First-principles data

Compound, Case, Method, Remark, Result
a-Al2O3 on a-SiO2, O atom (bonded to 3 Al at 1.78 to 1.94 Å; 3.5 Å from the defect's centre; 3.7 Å into the amorphous Al2O3 from the interface) at an O vacancy (charge 0; 4.4 Å into the amorphous Al2O3 from the interface) in a stack, PBEsol ΔSCF on HSE06 geometries, atoms' shifts narrowly missed their lab check; one small model of the interface; includes a wider rearrangement of the stack; atoms move off their sites, "O 1s BE shift vs. the same atom without the defect 0.14 eV; contribution of initial-state effects to the oxygen 1s XPS shift compared with the same atom without the defect 0.08 eV; O 1s ΔBE, final-state part (with defect minus without, same atom) 0.06 eV"
bare (-111) surface of monoclinic ZrO2, "O atom (in CHO2; bonded to C, and to Zr of the surface; one of 2 alike) of reacted HCOOH (split into CHO2 (on Zr) and H (on O)), areal coverage of 0.75 per square nanometer", r2SCAN ΔSCF on r2SCAN+rVV10 geometries, not checked against measurements; other products may be lower, O 1s binding energy minus that of O bonded to C in gaseous HCOOH -1.44 eV; initial-state O 1s chemical shift referenced to C-bonded O in the free HCOOH molecule 0.69 eV; final-state contribution to the O 1s core-level shift relative to O bonded to C in gas-phase HCOOH -2.13 eV
amorphous phase of In-Ga-Zn-O with 10:1:1 cation stoichiometry, "random atom, without defects", r2SCAN ΔSCF, not checked against measurements; a learned potential made the glass, "mean shift in O 1s core-electron binding energy (ΔCEBE) across 32 sites, measured from the oxygen average in the defect-free film -0.02 eV; O 1s BE shift vs. the defect-free film's O mean (lowest of 32 sites) -0.65 eV; O 1s core-level shift (CLS) from the mean O 1s BE of the defect-free film, maximum across 32 sites 0.63 eV; 1σ width of the O 1s core-level shift (CLS) distribution for 32 sites 0.32 eV; chemical shift of the O 1s binding energy with respect to its average in the defect-free film, averaged over the 3 O atoms bound to 2 In and 1 Ga 0.25 eV; O 1s ⟨ΔEb⟩ over the 9 sites with bonds to 3 In (zero at the mean O binding energy of the film without defects) -0.28 eV"
a-HfO2/a-SiO2 capacitor with TiN(001) top and bottom electrodes and an extra 1.7 O atoms per nm², "O atom (bonded to 1 Ti at 2.06 Å, 2 Hf at 2.14 to 2.21 Å and 1 La at 2.48 Å; bonded to the added La; 2.1 Å into the amorphous HfO2 from the electrode's outer plane) at La on Hf's site (2.9 Å into the amorphous HfO2 from the electrode's outer plane) in a stack", LAK ΔSCF on r2SCAN geometries, atoms' shifts narrowly missed their lab check; one small model of the interface; includes a wider rearrangement of the stack, O 1s BE shift vs. the same atom without the defect -0.44 eV